Within a collision-limit estimate on ωB97M-V//PBE0-D3(BJ), the gas-phase reaction ZnMe(OSiH3) → ZnMe + OSiH3 (remark: not checked against measurements) is found to have an upper-bound log10 k(p→∞) at 200 °C, with k in s⁻¹ of -32.5, an upper-bound log10 k(p→∞) at 300 °C, with k in s⁻¹ of -23.8 and an upper-bound log10 k(p→∞) at 400 °C, with k in s⁻¹ of -17.6.

the gas-phase reaction WCl5(OMe2) → WCl5 + Me2O was studied in a collision-limit estimate on r²SCAN-D4//PBE0-D3(BJ) (remark: not checked against measurements; spin-orbit coupling is treated only roughly), where its upper-bound log10 k(p→∞) at 200 °C, with k in s⁻¹ equals 9.8, its upper-bound log10 k(p→∞) at 300 °C, with k in s⁻¹ equals 11.1 and its upper-bound log10 k(p→∞) at 400 °C, with k in s⁻¹ equals 12.1.

Within a collision-limit estimate on r²SCAN-D4//PBE0-D3(BJ), the gas-phase reaction PMe2(tBu) → PMe2 + tBu (remark: not checked against measurements) is found to have an upper-bound log10 k(p→∞) at 200 °C, with k in s⁻¹ of -5.9, an upper-bound log10 k(p→∞) at 300 °C, with k in s⁻¹ of -1.3 and an upper-bound log10 k(p→∞) at 400 °C, with k in s⁻¹ of 1.9.

the gas-phase reaction Nb(NtBu)F3 → Nb(NtBu)F2 + F was studied in a collision-limit estimate on r²SCAN-D4//PBE0-D3(BJ) (remark: not checked against measurements), where its upper-bound log10 k(p→∞) at 200 °C, with k in s⁻¹ equals -48.8, its upper-bound log10 k(p→∞) at 300 °C, with k in s⁻¹ equals -37.2 and its upper-bound log10 k(p→∞) at 400 °C, with k in s⁻¹ equals -29.0.

Within a collision-limit estimate on ωB97M-V//PBE0-D3(BJ), the gas-phase reaction NbF5(PH3) → NbF5 + PH3 (remark: not checked against measurements) is found to have an upper-bound log10 k(p→∞) at 200 °C, with k in s⁻¹ of 12.2 and an upper-bound log10 k(p→∞) at 300 °C, with k in s⁻¹ of 13.1.

the gas-phase reaction ReBr6 → ReBr5 + Br was studied in a collision-limit estimate on r²SCAN-D4//PBE0-D3(BJ) (remark: not checked against measurements; spin-orbit coupling is treated only roughly), where its upper-bound log10 k(p→∞) at 200 °C, with k in s⁻¹ equals 6.1, its upper-bound log10 k(p→∞) at 300 °C, with k in s⁻¹ equals 7.9 and its upper-bound log10 k(p→∞) at 400 °C, with k in s⁻¹ equals 9.3.

Within a collision-limit estimate on ωB97M-V//PBE0-D3(BJ), the gas-phase reaction Ta(NtBu)(OH)3 → Ta(NtBu)(OH)2 + OH (remark: not checked against measurements) is found to have an upper-bound log10 k(p→∞) at 200 °C, with k in s⁻¹ of -37.5, an upper-bound log10 k(p→∞) at 300 °C, with k in s⁻¹ of -27.5 and an upper-bound log10 k(p→∞) at 400 °C, with k in s⁻¹ of -20.6.

the gas-phase reaction Ru(CO)4(N2) → Ru(CO)3(N2) + CO was studied in a collision-limit estimate on CCSD(T)//PBE0-D3(BJ) (remark: not checked against measurements), where its upper-bound log10 k(p→∞) at 200 °C, with k in s⁻¹ equals 6.8, its upper-bound log10 k(p→∞) at 300 °C, with k in s⁻¹ equals 8.8 and its upper-bound log10 k(p→∞) at 400 °C, with k in s⁻¹ equals 10.2.